Computed values

formula & space group & functional & result \\
\hline
KBC7 & Pm & r2SCAN & shear modulus 68 GPa; Young's modulus 165 GPa \\
Ti4Be2C5 & P-3m1 & r2SCAN & shear modulus 209 GPa; Young's modulus 491 GPa \\
Rh$_{2}$Ga$_{2}$Cu$_{3}$YO$_{12}$ & No. 201 & r2SCAN & net magnetic moment 0.00 μB per atom \\
Ti$_{2}$Ge$_{3}$Si & No. 20 & r2SCAN & formation energy -0.41 eV per atom \\